DFT results

monoclinic GaInO4Zn (space group #10), oxygen self-interstitial (O_i), no cation disorder, net spin moment per supercell 0 μB in charge state +2 and 1 μB in charge state +1 by HISS (remark: from an extrapolated curve; such values missed their lab check) => reorganization energy in charge state +2, from the optimized geometry of charge state +1 2.81 eV, reorganization energy in charge state +1, from the optimized geometry of charge state +2 4.99 eV
scission of surface-bound CCHCHC(C)C into surface-bound CCHCHCC and a carbon adatom on Ru(10-15) by RPBE//rev-vdW-DF2 => reaction barrier measured from the adsorbed reactant 1.07 eV
HfO2/SiO2 bilayer on (110) silicon, Si atom (bonded to 3 Si at 2.30 to 2.32 Å; 0.0 Å from the defect's centre; 0.9 Å into the Si from the Si/SiO2 interface at the channel's upper face) at a Si dangling bond (backed by three Si, a centre of the Pb family) (charge 0; spin moment 1 μB; 0.9 Å into the Si from the Si/SiO2 interface at the channel's upper face) in a stack by HSE06 hybrid DFT (remark: one small model of the interface) => silicon partial atomic charge (IAO scheme, ground state) -0.09 e
SiH3SiH2(ads) on (CH3)3CN-precovered Mo(110) with a (CH3)3CN areal density of 1.7 × 10^14 cm⁻², A = 1.75 nm² by RPBE//rev-vdW-DF2 (remark: the same calculation in rev-vdW-DF2 missed its lab check on clean surfaces) => E_f (vs. SiH4(g), H2(g)) -1.59 eV
InH⁺ formation from gas-phase In(O)H (e⁻ + In(O)H → InH⁺ + O + 2e⁻) by ωB97M-V//ωB97X-D3(BJ) (remark: not checked against measurements) => Eth (thermochemical, 0 K) 11.26 eV
a-SiO2 with 4.1 Si-CH3 groups/nm², etch step (*O)3Si(CH3) + HF(g) + H2O(g) → (*O)2SiF(CH3) + *OH + H2O(g) (HF breaking the Si-O back bond, with H2O as the proton's relay), at the silicon atom originally bound to oxygen at 1.62, 1.64 and 1.67 Å and to carbon at 1.85 Å, with the 1.62 Å bond being cleaved, 1.45 nm² slab model by r2SCAN+rVV10 (remark: one patch of a glass that a learned potential made; one site of one small amorphous model; charges from the smooth valence density) => AIM atomic charge of the reacting Si at the TS geometry 3.12 e, AIM atomic charge of the reacting F at the TS geometry -0.84 e
Si(100)-2×1:H, with a single H on every dimer atom, reaction Si-H* + Ru(cymene)(chd) → Si-Ru(cymene)(chd·H)* (Ru(cymene)(chd) = (1,3-cyclohexadiene)(p-cymene)ruthenium), cell footprint 1.18 nm², gas pressure set to 10 Pa by transition-state theory on HSE06-D3(BJ)//r2SCAN+rVV10 (remark: r2SCAN+rVV10 missed its lab check on sticking probabilities; a lower path may exist; the path runs on past a lower product; the saddle covers only part of the step; with estimated vibrations) => log10 of the rate constant of the reverse reaction in s⁻¹ at 250 °C -3.4
ZrO2/SiO2 on Si(001), model's 14 Zr atoms bonded to seven O in the amorphous ZrO2 in a stack by PBEsol on HSE06 geometries (remark: atoms' shifts narrowly missed their lab check; one small model of the interface) => mean initial-state Zr 3d core-level shift (CLS), referenced to the average BE inside the a-ZrO2 -0.01 eV, lower end of the range of initial-state Zr 3d binding energy shifts from the average line inside the amorphous ZrO2 -0.30 eV, highest initial-state Zr 3d CLS from the average line in the interior of the amorphous ZrO2 0.34 eV
cerium-doped HfO2 in the polar Pca2_1 phase, Ce on 6.25% of cation sites, biaxially strained (-1%) (001) film, single Hf30Ce2O64 SQS, coherent polarization reversal through the tetragonal structure by r2SCAN+rVV10 (remark: this method missed its lab check; real films switch at far lower fields) => homogeneous-switching coercive field from the path's steepest slope, forward 17.1 MV/cm, theoretical intrinsic coercivity from the steepest slope of the polarization-reversal path, backward 16.5 MV/cm
Si2Cl6 on an initially clean (110) surface of InP, molecular adsorbate, areal density 0.68 nm⁻² by ωB97M-V//r2SCAN+rVV10 (remark: the same calculation in r2SCAN+rVV10 missed its lab check; at best metastable, as a reacted form is lower in r2SCAN+rVV10) => E_ads (negative for stable adsorption) -1.30 eV
amorphous Si3N4 with 4.3 NH2 and 4.3 NH per nm², carrying the product of Ru(dmbd)(CO)3 → Ru(dmbd)(CO)2* + CO, reaction Ru(dmbd)(CO)2* + H2 → Ru(dmbd)(CO)2(H2) (which leaves the surface), supercell area of 1.16 nm² by rev-vdW-DF2//r2SCAN+rVV10 (remark: not checked against measurements; its edge-sharing tetrahedra may be unusually reactive; one patch of a glass that a learned potential made; the slab has a lower form) => activation barrier from the adsorbed state 1.06 eV, apparent activation energy relative to the separated reactants 0.98 eV, E(adsorbed products) − E(separated reactants) 0.41 eV, reaction energy from the separated reactants to the separated products 0.97 eV, desorption energy of the gaseous by-product 0.56 eV
the reaction Ir(MeCp)(chd)(g) + 9/2 CH3CH(CH3)OH(g) → Ir(s) + 9/2 CH3C(CH3)O(g) + 6 C2H4(g), chd: 1,3-cyclohexadiene by CCSD(T) with measured sublimation enthalpies => ΔH_rxn(298 K) 3.88 eV